Simulation summary

## InGaZnO$_{4}$ in the amorphous phase, metal atom (of those within 4 Å) whose 1s level changes most at interstitial H (charge +1)
r²SCAN results
remark: such values missed their lab check; a learned potential made the glass; some sites include a lasting rearrangement of the glass
size of the quadrupole coupling C_Q of ⁷¹Ga (mean over 25 sites where that is Ga): 17.4 MHz
size of the quadrupole coupling C_Q of ⁷¹Ga (lowest of 25 sites where that is Ga): 9.2 MHz
size of the quadrupole coupling C_Q of ⁷¹Ga (highest of 25 sites where that is Ga): 30.4 MHz
scatter (1σ) of the size of the quadrupole coupling C_Q of ⁷¹Ga (over 25 sites where that is Ga): 5.2 MHz
size of the quadrupole coupling C_Q of ⁷¹Ga (mean over the 17 sites where it's bonded to 4 O): 17.5 MHz
size of the quadrupole coupling C_Q of ⁷¹Ga (mean over the 8 sites where it's bonded to 5 O): 17.1 MHz